Simulation summary

When a free-standing (001) film of 6 cation layers cut from monoclinic (P21/c) HfO2 (with 1 H2O taken up on each face per 26 Å² cell) is calculated with r²SCAN on r²SCAN+rVV10 geometries (remark: not checked against measurements), the relative energy (references: bulk monoclinic P21/c and free H2O, 0 K) is 130.6 meV per cation.